DFT results

According to DFT (PBEsol), ordered Hf0.5Ti0.5B2 in P6/mmm, no. 191 (2 + 2 superlattice) (remark: doubtful: the average over energy may be far from the value at the Fermi level itself, and can even change the other way) has a DOS within ~0.4 eV of E_F of 0.117 states/eV per atom.
At the PET-OMat-S (machine-learned potential) level, CaMg2PdPt in Cmcm shows a shear modulus (VRH average) of 21.50 GPa, a polycrystalline Young's modulus (Hill) of 58.11 GPa, a highest Γ-point phonon frequency of the simulation cell of 324.5 cm^-1, an enthalpy of mixing ΔH_mix from the I4/mmm end members CaMg2Pt2 and CaMg2Pd2 of 0.720 meV atom⁻¹, a Voigt-Reuss-Hill Poisson ratio ν_VRH of 0.351 and a longitudinal wave speed c_L in a polycrystal of 3.912 km s⁻¹.
According to DFT (PBEsol), KLa2F7 in Cmmm has a formation energy per atom of -3.81 eV atom⁻¹.
At the hybrid DFT (HSE06) level, Mg4AlGa3As4O4 in P1 shows a volume per atom of 16.8 Å3/atom.
According to HSE12, TaPtSi in P6_3mc, no. 186 has a calculated bandgap of 0.00 eV.
According to AM05, CuAl4 in R-3m, no. 166 has a DOS within ~0.2 eV of E_F of 0.378 states/eV per atom.
At the rVV10 level, Ge3S3SeTe2 in P31m, no. 157 (remark: without LO-TO splitting) shows an ω_max(Γ) of 308 cm^-1.
At the DFT (r2SCAN) level, Sr2AuAs in Fm-3m (on the lattice of Ba2AuAs) (remark: without LO-TO splitting) shows an ω_max(Γ) of 103 cm^-1.
According to hybrid DFT (HSE06), beta-ZrSi in Cmcm, no. 63 (-1.2% uniaxial strain along [010]) has a lowest optical phonon frequency at Γ (imaginary shown as negative) of 160.6 cm^-1.
According to WC, KMg4SbBi2 in P4/mmm, no. 123 (+2.4% uniaxial strain along [001]) has a volume per atom of 31.6 Å3/atom.
According to PET-OMAD-S (machine-learned potential), Mg3Pt2Au in P4/mmm, no. 123 (+1.5% biaxial strain in the (110) plane, other dimensions held) has a total energy per atom referenced to zero strain of 5.264 meV atom⁻¹ and a mean in-plane stress σ_∥ (positive = tensile) of 3.404 GPa.
At the DFT (PBEsol) level, Zr8Co3Ni in P422 shows a bulk modulus B_0 of 128 GPa.
At the DFT (PBEsol) level, Mg2Sc2Cu3Zn in P-4m2, no. 115 (remark: without LO-TO splitting) shows an ω_max(Γ) of 282 cm^-1.
At the DFT (LDA) level, AlIn3S8 in Cm shows a direction-averaged hole mass m_h (harmonic mean) of 0.758 m₀.
According to DFT (LDA), Zr4AgAl3 in I4/mmm has a DOS within ~0.2 eV of E_F of 0.739 states/eV per atom.
According to PET-OMAD-S (machine-learned potential), CdSnS2 in P4/mmm (remark: without LO-TO splitting) has an ω_max(Γ) of 195 cm^-1.
At the vdW-DF-C09 level, NaCuHgSnSe4 in I-4, no. 82 (+1.2% biaxial strain in the (110) plane) shows a volume per atom of 27.8 Å3/atom.
According to DFT (PBEsol), TiCo2Ni in P4/mmm, no. 123 has a formation energy per atom of -0.36 eV atom⁻¹.
According to PET-OMat-S (machine-learned potential), CoPd2In2 in P3m1, no. 156 (remark: without LO-TO splitting) has an ω_max(Γ) of 194 cm^-1.
At the MACE-MPA-0 (machine-learned potential) level, ordered Mg0.5Hg0.5S in Cm, no. 8 shows a bulk modulus B_0 of 52 GPa.
According to r2SCAN+rVV10, ZrPtS2Se2 in C2/m (remark: doubtful: the gap is so narrow that the bands may be inverted) has a conduction-band effective mass of 0.42 m₀.
According to DFT (PBEsol), Sr4NiPtCu2P4 in Imm2, no. 44 (+1% biaxial strain in the (001) plane) has a lowest optical phonon frequency at Γ (imaginary shown as negative) of 75.58 cm^-1.
According to rev-vdW-DF2, Pt3Cd in P4/mmm, no. 123 (on the lattice of Pt3Au) has a DOS within ~0.2 eV of E_F of 1.118 states/eV per atom and a Fermi velocity averaged over the Fermi surface of 3.539 10⁵ m/s.
According to SCAN, TiWV2Ge2 in P4mm, no. 99 has a DOS within ~0.2 eV of E_F of 0.526 states/eV per atom.
According to r2SCAN+D3(BJ), Sn3Ge2Si in I-4m2, no. 119 has a calculated bandgap of 0.17 eV.
At the DFT (LDA) level, ordered KNa0.5Li0.5ZnS2 in C222, no. 21 shows a volume per atom of 20.1 Å3/atom.
At the DFT (r2SCAN) level, CsB3S5 in P1, no. 1 shows a calculated lowest direct band-gap energy E_dir of 2.856 eV.
At the hybrid DFT (HSE06) level, LaSc5O9 in Cm, no. 8 shows a highest Γ-point phonon frequency of the simulation cell of 682.8 cm^-1.
At the mBEEF level, ordered Ta0.5Nb0.5Pd2 in C2/m, no. 12 shows a calculated bandgap of 0.00 eV.
At the DFT (r2SCAN) level, CuRhPt4Al6 in I4/mmm, no. 139 shows a volume per atom of 14.2 Å3/atom.
According to DFT (r2SCAN), RuPdSi2 in Pmc2_1, no. 26 has a volume per atom of 14.0 Å3/atom.
According to r2SCAN+rVV10, Ti4N in Cmmm has a calculated bandgap of 0.00 eV.